Computed values

With r2SCAN+rVV10, we obtain for a freestanding ZrO2 membrane with (101) faces and 8 cation layers, derived from the polar oIII polymorph (Pca2_1) (P ∥ c, both faces N-substituted with 1 × (2 N for 3 O) each per 37 Å² cell, faces named by the as-cut polarization) (remark: not checked against measurements; the film left that phase as it relaxed, and what it became depends on the search; the k-mesh can miss a band edge) an electron affinity (polarization's positive face) of 1.47 eV, an electron affinity (polarization's negative face) of 1.46 eV and a theoretical band gap (counting any surface states) of 3.8 eV.